[HSE06] ZnSiSb2 (I-42d), +1% biaxial strain parallel to (100), zero out-of-plane strain: average nearest-neighbor distance = 2.620 Å, minimum first-shell coordination distance d_min of Zn = 2.663 Å, longest Zn–X distance (X = first-shell neighbor) = 2.665 Å
[SG4] MgCd3S3Se (P3m1), under an applied pressure of 1 GPa (remark: without LO-TO splitting): maximum zone-center phonon frequency (no LO-TO splitting) = 324 cm-1
[PET-OMAD-S+D3(BJ) (machine-learned potential)] KLiBe2As2 (P-3m1) (remark: doubtful: it relaxed to a cell whose proportions differ from the given one's by over 8%): shear modulus (VRH average) = 40.04 GPa, Hill Young's modulus EH = 96.26 GPa, single-crystal elastic constant C11 = 139.0 GPa, single-crystal elastic constant C12 = 25.26 GPa, single-crystal elastic constant C13 = 22.34 GPa, single-crystal elastic constant C33 = 81.88 GPa
[HSE06] LaCuGa2Al (Imm2): calculated E_gap = 0.00 eV